DFT results

glassy In2O3-SnO2-WO3 (molar ratio 44.9:34.8:20.3)
functional: r²SCAN+rVV10
remark: a learned potential made the glass
300 K min. thermal conductivity (Cahill-Pohl): 0.86 W/(m·K)
high-temperature limit of the Cahill-Pohl minimum thermal conductivity: 0.94 W/(m·K)
longitudinal sound velocity: 4.66 km s⁻¹
S-wave velocity: 2.38 km s⁻¹

glassy In2O3-Al2O3-SnO2-Ga2O3 (molar ratio 32.5:24.8:29.1:13.7)
functional: r²SCAN
remark: a learned potential made the glass
static dielectric constant ε0: 13.627

glassy Al2O3-BaO-SiO2-B2O3 (molar ratio 38.3:35.5:22.7:3.5)
functional: r²SCAN+rVV10
remark: a learned potential made the glass
cv (harmonic, 100 K): 0.220 J/(g K)
cv (harmonic, 150 K): 0.323 J/(g K)
cv (harmonic, 200 K): 0.408 J/(g K)
cv (harmonic, 250 K): 0.477 J/(g K)
cv (harmonic, 300 K): 0.533 J/(g K)
cv (harmonic, 400 K): 0.613 J/(g K)

amorphous Si19In14As7Se60
functional: r²SCAN with HSE06's shift
remark: a learned potential made the glass
n(1550 nm): 2.415